Calculated properties

r2SCAN+rVV10 run on BP4S3Br3 (P21/m) finished: band-gap shift per unit pressure = -80.9 meV/GPa, computed dE_g/d ln V = 0.99 eV, computed dE_g^dir/d ln V = 0.91 eV, bulk modulus of elasticity = 12.3 GPa
r2SCAN+U+rVV10 run on Mo2NCl7 (P-1) finished: band-gap shift per unit pressure = -122 meV/GPa, computed dE_g/d ln V = 1.40 eV, computed dE_g^dir/d ln V = 1.44 eV, relative change in magnetic moment per unit volumetric strain, (dM/M)/(dV/V) = -0.43, bulk modulus of elasticity = 11.5 GPa
r2SCAN+U run on Mn3FeCr2(PO4)6 (P1) finished: band-gap shift per unit pressure = 0.3 meV/GPa, computed dE_g/d ln V = -0.05 eV, computed dE_g^dir/d ln V = 0.24 eV, relative change in magnetic moment per unit volumetric strain, (dM/M)/(dV/V) = 0.21, bulk modulus of elasticity = 146 GPa
DFT-r2SCAN run on PbP7 (P21/c) finished: band-gap shift per unit pressure = -58.2 meV/GPa, computed dE_g/d ln V = 1.78 eV, computed dE_g^dir/d ln V = 2.27 eV, bulk modulus of elasticity = 30.5 GPa
r2SCAN+U run on Li2FeSiO4 (P21/c) finished: band-gap shift per unit pressure = 22.2 meV/GPa, computed dE_g/d ln V = -1.98 eV, computed dE_g^dir/d ln V = -1.98 eV, relative change in magnetic moment per unit volumetric strain, (dM/M)/(dV/V) = 0.04, bulk modulus of elasticity = 89.0 GPa
DFT-r2SCAN run on Tb3CuSnS7 (P63) (remark: 4f levels left out) finished: band-gap shift per unit pressure = 29.4 meV/GPa, computed dE_g/d ln V = -1.88 eV, computed dE_g^dir/d ln V = -1.88 eV, bulk modulus of elasticity = 63.9 GPa
r2SCAN+rVV10 run on SrMg5Sb4 (P-3m1) finished: band-gap shift per unit pressure = -7.1 meV/GPa, computed dE_g/d ln V = 0.32 eV, computed dE_g^dir/d ln V = -1.28 eV, bulk modulus of elasticity = 44.9 GPa
DFT-r2SCAN run on CsTm(SeO3)Cl2 (P21/c) (remark: 4f levels left out) finished: band-gap shift per unit pressure = -52.6 meV/GPa, computed dE_g/d ln V = 1.11 eV, computed dE_g^dir/d ln V = 1.00 eV, bulk modulus of elasticity = 21.1 GPa